Calculated properties

Crystal, Symmetry, Method, Remark, Result
1L-WS₂ in contact with Cu (111), -, r²SCAN+rVV10 with HSE06 band edges, "this method failed a lab check: a barrier's change between two contacts, against spectra", barrier height Φ_Bn 0.548 eV; barrier height Φ_Bp 1.52 eV
Pm-3m PrHg(111) on C2/c CaGa4O7(100), -, r²SCAN+rVV10, -, closest atomic contact across the interface 2.44 Å; dipole potential step across the interface -1.24 eV
δ-Ni₂Si (001)/tetragonal InGaSb₂ (112) [zincblende (110)] junction, -, r²SCAN+rVV10, this method failed a lab check: work of separation, W_sep 1.97 J/m2
"hexagonal Mg (101̄0)/monoclinic NbAs₂ (201̄) junction, coincidence cell 2", -, r²SCAN+rVV10, -, W_sep 1.91 J/m2; closest atomic contact across the interface 2.52 Å; contact potential V_c -1.45 eV
orthorhombic BaTiO₃ (100)/β-Ba₂TiO₄ (001) junction, -, r²SCAN+rVV10, -, W_sep 1.24 J/m2; closest atomic contact across the interface 1.88 Å; dipole potential step across the interface 2.09 eV
cubic Li₃Sb (110)/tetragonal AlInP₂ (112) [zincblende (110)] junction, -, r²SCAN+rVV10, -, W_sep 0.963 J/m2; closest atomic contact across the interface 2.52 Å; dipole potential step across the interface -0.231 eV
"monoclinic Bi₂In₄S₉ (001)/cubic ZnS (100) heterostructure, coincidence cell 2", -, r²SCAN+rVV10 with HSE06 band edges, -, valence band offset ΔE_v (positive if lower in ZnS) -0.591 eV; conduction band offset ΔE_c (positive if lower in ZnS) -1.69 eV
P2/c InNbO4(010) on R-3c GaF3(01-12), -, r²SCAN+rVV10, -, W_sep 1.20 J/m2; closest atomic contact across the interface 1.93 Å; dipole potential step across the interface -2.68 eV
calcite-type GaBO3, R-3c, "HSE06 with spin-orbit coupling where it matters, at 300 K", -, electron density-of-states effective mass (HSE06) 0.67 mₑ
monoclinic SrS₃, "Pc, No. 7", an estimate of the branch point (r²SCAN), -, branch-point energy E_BP above the valence-band edge 0.17 eV
"orthorhombic Pb₃O₄ (100)/cubic SrF₂ (110) junction, coincidence cell 3", -, r²SCAN+rVV10, -, W_sep 0.502 J/m2; closest atomic contact across the interface 2.27 Å; dipole potential step across the interface 1.59 eV
P63/mmc Mg(0001) on Pmmn Cu3Sn(100), -, r²SCAN+rVV10, -, W_sep 1.67 J/m2; closest atomic contact across the interface 2.55 Å; contact potential V_c -0.895 eV
orthorhombic ZrSi (001)/rhombohedral Ge₄As₂Te₇ (0001) junction, -, r²SCAN+rVV10, -, closest atomic contact across the interface 2.76 Å; dipole potential step across the interface -0.816 eV
P63/mmc SrIn2P2(0001) on Fm-3m CaO(100), -, r²SCAN+rVV10 with HSE06 band edges, -, valence band offset ΔE_v (positive if lower in CaO) 3.27 eV; conduction band offset ΔE_c (positive if lower in CaO) -1.04 eV
CdS (0001) with a ZrGe₂ overlayer, -, r²SCAN with HSE06 band edges, this method failed a lab check: a barrier's change between two contacts on one III–V crystal; this method failed a lab check: a barrier's change between two nitrides or other such compounds on Si or Ge, barrier height Φ_Bn -0.381 eV; barrier height Φ_Bp 2.54 eV
hexagonal BeO (112̄0)/SiO₂ (101) [I4̄2d] heterostructure, -, r²SCAN+rVV10 with HSE06 band edges, -, valence band offset ΔE_v (positive if lower in SiO₂) 0.0295 eV; conduction band offset ΔE_c (positive if lower in SiO₂) 1.80 eV
HfSe3 on InSe, -, HSE06 with r²SCAN's spin-orbit shift, -, calculated band gap of InSe 2.39 eV; calculated band gap of HfSe₃ 1.05 eV
Ir (111) on top of YVO₄ (110) (zircon type), -, r²SCAN+rVV10, -, interfacial distance 1.81 Å
"tetragonal Sr₂TiO₄ (001)/cubic Ge (100) heterostructure, coincidence cell 3", -, r²SCAN+rVV10 with HSE06 band edges, -, valence band offset ΔE_v (positive if lower in Ge) -3.38 eV; conduction band offset ΔE_c (positive if lower in Ge) -0.513 eV
2H-SiC, "P6₃mc, No. 186", r2SCAN meta-GGA, -, epitaxial strain on GaN(0001) at the optimal symmetry-conserving lattice match 3.5 %; minimum coincidence cell area A_min on GaN(0001) for misfit up to 2% 105 Å²; in-plane strain for the best simple symmetry-conserving match to (0001)-oriented GaN 3.51 %; in-plane strain for the best simple epitaxial match to (0001)-oriented GaN 3.5 %
hexagonal Pr (0001) on top of tetragonal SrWO₄ (101), -, r²SCAN+rVV10 with HSE06 band edges, this method failed a lab check: a barrier's change between two metals on one substrate; 4f levels left out, barrier height Φ_Bn 0.715 eV; barrier height Φ_Bp 5.23 eV
monoclinic HfSe₃ (001)/orthorhombic Sn₂S₃ (101) junction, -, r²SCAN+rVV10, -, W_sep 0.150 J/m2; closest atomic contact across the interface 3.61 Å; dipole potential step across the interface -0.0740 eV
"tetragonal SrAu₂O₄ (110)/paraelectric BaAl₂O₄ (0001) junction, coincidence cell 2", -, r²SCAN+rVV10, -, W_sep 1.88 J/m2; closest atomic contact across the interface 1.77 Å; dipole potential step across the interface 0.843 eV
Fm-3m LaMg3(111) on P-6m2 InSe(0001), -, r²SCAN+rVV10, -, closest atomic contact across the interface 2.45 Å